LDA predicts that V_S× in PdPt₃S₄ (Fmmm) (pure-element reservoirs, 24-atom supercell) (remark: doubtful: it includes the strain energy of another functional's geometry) has a defect formation energy of 4.4 eV.
PBEsol predicts that a neutral P vacancy in CuPt-ordered Ga2PAs (R3m) (28-atom cell, from the pure elements) has a defect formation energy of 3.4 eV.
PBE predicts that a neutral Ir vacancy in Nb3Ir (Pm-3n) (32-atom cell, Ir-rich) (remark: doubtful: it includes the strain energy of another functional's geometry) has a defect formation energy of 5.0 eV.
vdW-DF-C09 predicts that a neutral P vacancy (site 2 of 3) in In4Al2P3Sb3 (P3m1) (36-atom cell, from the pure elements) (remark: doubtful: it includes the strain energy of another functional's geometry) has a defect formation energy of 2.1 eV.
WC gives V_C× (site 1 of 3) in BC₅Li (Amm2) (pure-element reservoirs, 28-atom supercell) (remark: doubtful: it includes the strain energy of another functional's geometry) a defect formation energy of 6.8 eV.
r2SCAN predicts that Nᵢ× in delta-titanium dihydride (Fm3̄m) (H-rich environment, 48 atoms per supercell) (remark: doubtful: it includes the strain energy of another functional's geometry) has a defect formation energy of 0.3 eV.
PET-OMat-S+D3(BJ) (machine-learned potential) gives P_Ni× in NiPS₃ (nickel thiophosphate) (C2/m) (pure-element reservoirs, 30-atom supercell) a defect formation energy of 1.2 eV.
revPBE+D3(BJ) predicts that V_F× in rutile magnesium fluoride (P4₂/mnm) (F-rich environment, 24 atoms per supercell) (remark: doubtful: it includes the strain energy of another functional's geometry) has a defect formation energy of 7.2 eV.
LDA predicts that V_Al× (site 1 of 3) in Al₃B₅N₈ (Cm) (pure-element reservoirs, 32-atom supercell) (remark: doubtful: it includes the strain energy of another functional's geometry) has a defect formation energy of 7.4 eV.
LDA gives a neutral Al-on-V antisite in V2AlC MAX phase (P63/mmc) (32-atom cell, from the pure elements) (remark: doubtful: it includes the strain energy of another functional's geometry) a defect formation energy of 1.4 eV.
PET-OMat-S (machine-learned potential) gives V_Nb× in C₃NbTa₂ (P3̄m1) (pure-element reservoirs, 24-atom supercell) a defect formation energy of 3.8 eV.
PBE+D3(BJ) gives Ta_Mo× (site 1 of 2) in Mo₃S₈Ta (P6̄m2) (pure-element reservoirs, 36-atom supercell) a defect formation energy of -0.5 eV.